Simulation summary

BN (boron nitride) in F-43m, No. 216, C_{N}–C_{N} complex, charge -1, spin 1/2, about C2v symmetry, nucleus: B with 3 N at 1.56 to 1.59 Å and 1 C at 1.61 Å, 1.61 Å from the atom with the most spin, mean of 2 alike by r2SCAN on HSE06 geometries → boron-11 quadrupole coupling constant (QCC) -0.94 MHz, spin density integrated over the atom's Voronoi cell 0.066 electrons